Computed values

Task: estimate the PET-OMat-S (machine-learned potential) result for Cl5In2K3 in I4/mmm.
Answer: formation enthalpy -1.65 eV per atom

Q: What does r²SCAN+SOC give for Ti2TaAl3 in Cmmm?
A: The formation enthalpy is -0.40 eV per atom.

Task: estimate the SCAN result for Au2Pt in I4/mmm.
Answer: formation enthalpy 0.05 eV per atom

Q: What does PET-OMat-S+D3(BJ) (machine-learned potential) give for CdHg3Te8Zn4 in P3m1?
A: The formation enthalpy is -0.25 eV per atom.

Task: estimate the r²SCAN+rVV10 result for AsS3Sc4 in I4/mmm.
Answer: formation enthalpy -2.09 eV per atom

Q: What does r²SCAN give for AsBe4Na4P3 in Imm2?
A: The formation enthalpy is -0.57 eV per atom.

Task: estimate the PET-OMAD-S (machine-learned potential) result for ZrSi3CGe3 in Amm2.
Answer: formation enthalpy 0.13 eV per atom

Q: What does PET-OMat-S (machine-learned potential) give for Al4As4SZn in R3m?
A: The formation enthalpy is -0.54 eV per atom.